compound; case; functional; remark; binding energy before reaction (negative if bound) [eV]
α-cristobalite SiO2(101) terminated by 4.9 non-geminal single silanol groups per nm²; "reaction O-BEt2* + O3 → O-BEt(OOOEt)* (oxidant's insertion; following O-H* + BEt3 → O-BEt2* + C2H6; the grafted B is bonded to one O of the surface), periodic surface cell, 1.63 nm²"; RPBE//r²SCAN+rVV10; "not checked against measurements; a state may be no true minimum; an electron probably moves on adsorption; the surface has already gained unpaired spins"; -0.44